DFT results

At the DFT-r2SCAN level, cubic BAs [F-43m, No. 216] (in biaxial tension in (111), equal strains in the plane, free along its normal) shows a mean in-plane true stress (at 12% biaxial strain) of 25.2 GPa, a mean in-plane true stress (at 14% biaxial strain) of 26.6 GPa, a mean in-plane true stress (at 16% biaxial strain) of 27.4 GPa, a mean in-plane true stress (at 18% biaxial strain) of 27.8 GPa, a mean in-plane true stress (at 20% biaxial strain) of 27.8 GPa and a mean in-plane true stress (at 22% biaxial strain) of 27.5 GPa.

According to DFT-r2SCAN, Ru [Fm-3m] (in biaxial tension in (100), equal strains in the plane, free along its normal) (remark: run without spin, though a magnetic state lies lower at the highest stress; past the first instability in r2SCAN) has a mean in-plane true stress (at 13% biaxial strain) of 31.8 GPa and a mean in-plane true stress (at 14% biaxial strain) of -9.78 GPa.

According to DFT-r2SCAN, hexagonal ZnO [P6_3mc, No. 186] (wurtzite structure, in biaxial tension in (0001), equal strains in the plane, free along its normal) has a mean in-plane true stress (at 0.8% biaxial strain) of 1.83 GPa, a mean in-plane true stress (at 2% biaxial strain) of 4.23 GPa, a mean in-plane true stress (at 4% biaxial strain) of 7.86 GPa, a mean in-plane true stress (at 5% biaxial strain) of 9.33 GPa, a mean in-plane true stress (at 5.5% biaxial strain) of 9.83 GPa and a mean in-plane true stress (at 6% biaxial strain) of 10.2 GPa.